Calculated properties

When the reaction CoCp(CO)2 → Co(CO)2* + C5H5* (CoCp(CO)2 = dicarbonyl(cyclopentadienyl)cobalt) on clean TiN(100) surface (1.16 nm² supercell) is calculated with RPBE//r²SCAN+rVV10 (remark: not checked against measurements), the reaction energy (from the separated reactants to the adsorbed products) is 1.16 eV.